Calculated properties

When neutral V_{Pt} (site 4 of 5) in tetragonal MnPt14Pd [P4/mmm] (32-atom host supercell) is calculated with BEEF-vdW, the density of states within about 0.4 eV of the Fermi level is 1.328 states/eV per atom, the spin polarisation near the Fermi level is 7.93 % and the largest spin moment on one atom is 3.834 μB. When BaCa3Zn2N2Sb2 [Pm] is calculated with HSE06 hybrid DFT, the mean distance from Ca to its nearest neighbour is 2.392 Å and the mean distance from Ba to its nearest neighbour is 2.791 Å. We ran PBEsol+SOC on tetragonal ErFe2B2(100) surface [I4/mmm] (3.6 Å slab) and found that its net magnetic moment is 1.22 μB per atom. We ran DFT (PBEsol) on BaPtPdAl2 [Cmme] and found that its lattice constant a is 6.275 Å, its lattice constant b is 6.351 Å and its lattice constant c is 10.30 Å. We ran MACE-MPA-0 (machine-learned potential) on Cu_{Mg} in tetragonal MgC2 [P42/mnm] (substitution level 1/16) and found that its substitution energy is 2.61 eV. We ran MACE-MPA-0+D3(BJ) (machine-learned potential) on trigonal ordered HfS0.5Te1.5 [P-3m1] and found that its volume is 27.5 Å³ per atom. When a neutral N interstitial in ZnGaBi [F-43m] (24-atom cell, from the pure elements) is calculated with HSE06 hybrid DFT (remark: doubtful: it includes the strain energy of another functional's geometry), the formation energy is 1.84 eV. We ran r2SCAN meta-GGA on Na substituting for Al in RuAl2 [Fddd] (6.25% Na) and found that its lattice constant a is 4.706 Å, its lattice constant b is 7.977 Å, its lattice constant c is 8.922 Å, its mean distance from the doped site to its 10 nearest neighbours is 2.719 Å and its change in volume per atom is 1.535 %.